Sr10MnRu4O20 [I4/m] by r2SCAN meta-GGA => bulk modulus 138 GPa
Ga2GeTe [I-42d] by G₀W₀@r2SCAN (with r2SCAN's spin-orbit coupling added) => theoretical least direct gap by G0W0 with spin-orbit coupling 0.90 eV, theoretical excess of the least direct gap over the band gap by G0W0 with spin-orbit coupling 0.00 eV
CdSnSbP [I212121], (011) surface by r2SCAN+rVV10 => surface energy 0.7 J/m²
orthorhombic Ti4MoCo [Amm2], (106) surface plane by r2SCAN meta-GGA => surface energy 2.3 J/m²